crystal; system; functional; remark; result
β-Si3N4(0001) with 6.0 NH2 and 6.0 NH per nm²; "reaction N-SiH2Cl* + H → N-SiH2* + HCl (ligand's removal by a hydrogen atom; following N-H* + SiH2Cl2 → N-SiH2Cl* + HCl; the grafted Si is bonded to one NH of the surface), 1.50 nm² cell"; ωB97M-V//r2SCAN+rVV10 with a CCSD(T) cluster correction; not checked against measurements; "pre-reaction adsorption energy, negative when bound -0.03 eV; net reaction energy including product desorption, from separated reactants to separated products 0.44 eV; ΔE_rxn from the separated reactants to the adsorbed products, prior to desorption 0.31 eV; desorption energy E_des (gaseous product) 0.13 eV"
monoclinic (P21/c) ZrO2 with Gd on 12.5% of the cation sites and compensating vacancies on 3.12% of the O sites; clamped to the polar phase's (001) plane at +2% biaxial strain, in its own lowest orientation, one quasi-random Zr28Gd4O62 cell; DFT-LDA; not checked against measurements; "smallest pseudocubic lattice constant 5.145 Å; median of the three pseudocubic lattice parameters 5.166 Å; pseudocubic long-axis length 5.333 Å"
GaN; S_N–V_Ga complex, net spin 1 μB at charge -1 and 0 μB at charge -2; HISS; such values missed their lab check; "photon energy of vertical emission on electron capture at charge -1, if radiative 1.00 eV; vertical optical ionization energy, electron to the conduction band, initial charge state -2 2.41 eV; photon energy of vertical emission on hole capture at charge -2, if radiative 1.65 eV; vertical optical transition energy for hole ionization at q = -1 3.06 eV"
otherwise H-saturated Ge(001)(2×1); "reaction SiH2CH3* + H* → SiH2* + CH4(g) (elimination from an adsorbed fragment; the group's CH3 leaves with the other site's H) at the two atoms of one dimer (Ge-SiH2CH3 and Ge-H), 2.56 nm² cell"; ωB97M-V//r2SCAN+rVV10; "not checked against measurements; the path's product lies well above the lowest"; "reaction energy including product desorption 1.76 eV; pre-desorption reaction energy (to adsorbed products) 1.62 eV; desorption energy E_des (gaseous product) 0.14 eV"